Computed values

crystal, symmetry, case, theory, remark, ⁹¹Zr anisotropic hyperfine coupling constant b (A∥ = a + 2b) [MHz]
m-zirconium oxide, -, "nearest-neighbor Ca_Zr–Va_O pair, charge -1, spin 1/2, on the O site with 3 Zr at a mean 2.09 Å, about C1 symmetry, nucleus: Zr with 6 O at 2.05 to 2.27 Å, 3.48 Å from the atom with the most spin", r2SCAN on HSE06 geometries, "hardly checked against measurements for such a metal; the orbital term is left out, and may be large; the isotropic part lacks core polarization; in a test radical the isotropic part was over 25% off the all-electron value", -11.7
HfZrO4, Pc, "C on O's site next to F on O's site, polar orthorhombic phase, Hf and Zr in alternate (001) planes, charge -2, spin 1/2, on the O site with 1 Hf and 2 Zr at a mean 2.11 Å and the O site with 2 Hf and 2 Zr at a mean 2.19 Å, about C1 symmetry, nucleus: Zr with 7 O at 2.08 to 2.22 Å, 3.31 Å from the atom with the most spin", HSE06, "hardly checked against measurements for such a metal; the orbital term is left out, and may be large; the isotropic part lacks core polarization", -3.99